Simulation summary

A struck O lattice atom in IGZO (Ga/Zn-ordered layered cell with b shortest and c longest, coordinated by 1 Ga and 3 In, 182-atom cell, 0 K, kick direction [-0.05 1 0.05], 39° off the closest bond direction, missing the O atom 3.3 Å downrange by 0.5 Å, one MD trajectory at 15.7 eV recoil energy) was studied in r2SCAN molecular dynamics (remark: may be off, as a trajectory didn't conserve energy well), where its kinetic energy of the primary knock-on atom at 314.46 fs equals 0.01 eV.
Within HSE06, a V(Se)-V(Se) pair in zinc-blende ZnSe (F-43m) (lowest-energy configuration for each charge state) (remark: not checked against measurements) is found to have a charge-state +2 relaxation volume, Fermi level pinned to the valence band edge of 9.3 Å3, a relaxation volume ΔV_rel of the +2 charge state, Fermi energy at the conduction band edge of 32.4 Å3, a lowest (most negative or least positive) strain derivative of the formation energy among defect orientations, (001) biaxial tension, charge state +2, Fermi level at the valence band maximum of -70 meV/%, a (dE_f/dε_∥)_max over orientations, (001) biaxial strain, tension positive, q = +2, E_F = E_VBM of 10 meV/%, a minimum ∂E_form/∂ε over orientations, uniaxial tension along [110] with lateral relaxation, charge state +2, Fermi level at E_v of -36 meV/% and a maximum strain derivative of the defect formation energy over orientations, uniaxial tension along [110], charge state +2, Fermi level at the VBM of 41 meV/%.
Within rev-vdW-DF2//r2SCAN+rVV10, the reaction O-WF5* + H2O → O-WF4(OH)* + HF (co-reactant's ligand exchange; following O-H* + WF6 → O-WF5* + HF; the grafted W is bonded to one O of the surface) on hydroxylated α-Al2O3(0001), with 15.3 bridging OH per nm² (1.37 nm² cell) (remark: not checked against measurements) is found to have an initial-state adsorption energy ΔE_ads (negative if energetically favourable) of -0.67 eV and an E_rxn at the preferred site among those considered (non-interacting reactants to non-interacting products) of -0.08 eV.
Within HISS, Ge(Cd) in zinc-blende cadmium telluride (F-43m) (total spin moment of 1 μB in the +1 charge state and 0 μB in the 0 charge state) (remark: such values missed their lab check) is found to have a classical (Franck-Condon) emission energy for radiative electron capture at charge +1 of 0.65 eV, a vertical photoionization energy for electron emission from charge state 0 of 1.29 eV, a classical (Franck-Condon) emission energy for radiative hole capture at charge 0 of 0.55 eV and a vertical absorption energy for exciting a valence band electron to the defect at charge +1 of 1.20 eV.